{"formula": "atomic O adsorbate on the Si-terminated PtSi (011) facet", "case": "axes b < a < c, the most weakly bound atom of an adsorbed layer of 5.1 O atoms/nm² (4 per cell), with the others left on the surface, most stable site", "xc": "rev-vdW-DF2", "remark": "the layer reconstructs the surface, and other reconstructions may be lower", "largest displacement of a host atom (in the cell, from all its O atoms together) [Å]": 1.69, "strain energy of the host lattice (in the cell, from all its O atoms together) [eV]": 3.21}
{"formula": "atomic fluorine adsorbed on the Co–Si-terminated (110) surface of CoSi2", "case": "weakest-bound of 8 F_ads per cell (9.9 nm⁻²), lowest-energy site, the rest coadsorbed", "xc": "rev-vdW-DF2", "remark": "the layer reconstructs the surface, and other reconstructions may be lower; metastable, as a structure with a displaced host atom lies lower", "largest displacement of a host atom (in the cell, from all its F atoms together) [Å]": 1.48, "strain energy of the host lattice (in the cell, from all its F atoms together) [eV]": 2.99}
{"formula": "saddle point for S diffusing into ferromagnetic Ni(100)", "case": "θ = 1.8 S atoms nm⁻², between the preferred surface site and the preferred subsurface site 2.15–4.3 Å deep", "xc": "rev-vdW-DF2", "remark": "the saddle leads to a state with a displaced host atom", "largest displacement of a host atom [Å]": 1.38, "strain energy of the host lattice [eV]": 2.68}
{"formula": "subsurface interstitial O under the Ir(100) surface", "case": "1.7 O atoms/nm², most stable site up to 2.15 Å deep", "xc": "rev-vdW-DF2", "remark": "the real surface reconstructs, unlike this one", "largest displacement of a host atom [Å]": 0.66, "strain energy of the host lattice [eV]": 2.42}
{"formula": "TS for inward diffusion of N at Sc-terminated ScSi(010)", "case": "axes c < a < b, the most weakly bound atom of an adsorbed layer of 5.2 N atoms/nm² (3 per cell), with the others left on the surface, between its most stable site up to 2.15 Å deep and that 2.15 to 4.3 Å deep", "xc": "rev-vdW-DF2", "largest displacement of a host atom (in the cell, from all its N atoms together) [Å]": 0.44, "strain energy of the host lattice (in the cell, from all its N atoms together) [eV]": 1.25}
{"formula": "atomic N on the Al-terminated Al3Ti(110) surface", "case": "the most weakly bound atom of an adsorbed layer of 5.7 N atoms/nm² (4 per cell), with the others left on the surface, most stable site", "xc": "rev-vdW-DF2", "largest displacement of a host atom (in the cell, from all its N atoms together) [Å]": 0.71, "strain energy of the host lattice (in the cell, from all its N atoms together) [eV]": 2.79}
{"formula": "transition state for diffusion of O into the Mo/Si-terminated tetragonal MoSi2(110) surface", "case": "9.3 oxygen adatoms per square nanometer (5 per cell), all left on the surface but the most weakly bound, which is between its best surface site and its best buried site no deeper than 2.15 Å", "xc": "rev-vdW-DF2", "remark": "a whole plane shifted sideways, so it may depend on the slab's size; the highest saddle may be that of a move along the surface; the saddle leads to a state with a displaced host atom; the saddle leads to a state with another adatom moved", "largest displacement of a host atom (in the cell, from all its O atoms together) [Å]": 1.90, "strain energy of the host lattice (in the cell, from all its O atoms together) [eV]": 3.58}
{"formula": "subsurface interstitial O under the Pt(111) surface", "case": "the most weakly bound atom of an adsorbed layer of 14.8 O atoms/nm² (7 per cell), with the others left on the surface, most stable site 2.15 to 4.3 Å deep", "xc": "rev-vdW-DF2", "remark": "metastable, as a structure with a displaced host atom lies lower", "largest displacement of a host atom (in the cell, from all its O atoms together) [Å]": 0.55, "strain energy of the host lattice (in the cell, from all its O atoms together) [eV]": 2.29}
{"formula": "subsurface interstitial O under the Si/Ti-terminated C54-TiSi2(131) surface", "case": "axes a < b < c, 1.4 O atoms/nm², most stable site up to 2.15 Å deep", "xc": "rev-vdW-DF2", "remark": "run without spin, though it may be magnetic", "largest displacement of a host atom [Å]": 1.19, "strain energy of the host lattice [eV]": 1.24}
{"formula": "atomic N on the Si-terminated ZrSi2(021) surface", "case": "axes c < a < b, the most weakly bound atom of an adsorbed layer of 9.8 N atoms/nm² (6 per cell), with the others left on the surface, most stable site", "xc": "rev-vdW-DF2", "remark": "the layer reconstructs the surface, and other reconstructions may be lower", "largest displacement of a host atom (in the cell, from all its N atoms together) [Å]": 1.22, "strain energy of the host lattice (in the cell, from all its N atoms together) [eV]": 5.06}
{"formula": "atomic O on the TiN(100) surface", "case": "weakest-bound of 4 O_ads per cell (5.6 nm⁻²), lowest-energy site, the rest coadsorbed", "xc": "rev-vdW-DF2", "remark": "metastable, as a structure with a displaced host atom lies lower", "largest displacement of a host atom (in the cell, from all its O atoms together) [Å]": 0.68, "strain energy of the host lattice (in the cell, from all its O atoms together) [eV]": 6.99}
{"formula": "subsurface N interstitial at the Al-terminated NiAl(100) surface", "case": "nitrogen overlayer of 10.6 atoms/nm² (7 per cell), most loosely bound atom at its most stable interstitial site 2.15–4.3 Å deep, others left adsorbed", "xc": "rev-vdW-DF2", "largest displacement of a host atom (in the cell, from all its N atoms together) [Å]": 0.78, "strain energy of the host lattice (in the cell, from all its N atoms together) [eV]": 2.46}